DFT results

[DD-PBE0 on HSE06 geometries] baddeleyite (zirconium oxide), complex formed by O-site C and Zr-site Ti (C_O–Ti_Zr), charge +1, spin 1/2, on the O site with 3 Zr at a mean 2.09 Å, about C1 symmetry, nucleus: Ti with 1 C at 1.97 Å and 6 O at 1.98 to 2.28 Å, part of the defect, 1.97 Å from the atom with the most spin (remark: transition-metal guests' couplings missed their lab check; this charge is never the stable one; the orbital term is left out, and may be large): ⁴⁷Ti anisotropic hyperfine coupling b (A∥ = a + 2b) = 2.54 MHz
[PBEsol on HSE06 geometries] tetragonal HfSiO₄ (hafnium orthosilicate) (I4₁/amd, tetragonal), complex formed by Hf-site Ti and a missing O atom (Ti_Hf–v_O), charge +1, spin 1/2, about Cs symmetry, nucleus: Ti with 7 O at 2.02 to 2.50 Å, part of the defect and with the most spin (remark: transition-metal guests' couplings missed their lab check; the orbital term is left out, and may be large): ⁴⁷Ti anisotropic hyperfine coupling b (A∥ = a + 2b) = 14.5 MHz
[r²SCAN on HSE06 geometries] zinc-blende GaAs (F-43m), Ti on Ga's site, charge 0, spin 1/2, about D2d symmetry, nucleus: Ti with 4 As at 2.51 to 2.52 Å, part of the defect and with the most spin (remark: transition-metal guests' couplings missed their lab check; the orbital term is left out, and may be large; in a test radical the isotropic part was over 25% off the all-electron value): ⁴⁷Ti anisotropic hyperfine coupling b (A∥ = a + 2b) = 11.6 MHz
[DD-PBE0 on HSE06 geometries] zincblende gallium(III) phosphide, Ga-site Ti (Ti_Ga), charge 0, spin 1/2, about D2 symmetry, nucleus: Ti with 4 P at 2.42 to 2.43 Å, part of the defect and with the most spin (remark: transition-metal guests' couplings missed their lab check; the orbital term is left out, and may be large): ⁴⁷Ti anisotropic hyperfine coupling b (A∥ = a + 2b) = 12.2 MHz